DFT results

1. reaction of H3O⁺(aq) with the GaP model cluster Ga(OH)2(H2O)-PH2 that hydrolyzes the Ga–P bond, no further explicit waters, etchant at 1 mol/L, hydrolysis: DLPNO-CCSD(T)/CBS//B3LYP-D4 plus ωB97M-V/SMD solvation (remark: this method missed its lab check; the metal has fewer neighbors than in many solids, so may react far more easily than its film; the metal may hold too few waters; with so few waters the separated reactants lie too high, so the etchant seems too reactive; ωB97M-V's barriers on metals are below measured ones) maximum Gibbs energy rise from the reactants or any minimum to a later transition state at 25 °C 86.3 kJ/mol, lg(k/s⁻¹) per bond from Eyring theory at 25 °C and c(etchant) = 1 mol/L -2.3
2. amorphous In-Ga oxide (In:Ga = 1:2), nearest metal to an H on metal at interstitial H (charge -1): HSE06 ΔSCF on r2SCAN geometries (remark: not checked against measurements; a learned potential made the glass; some sites include a lasting rearrangement of the glass; most sites probably have a lower form) dispersion (1 s.d.) of gallium 2p core-level shifts among the 4 such sites occupied by gallium 0.27 eV, dispersion (1 s.d.) of indium 3d core-level shifts among the 4 such sites occupied by indium 0.45 eV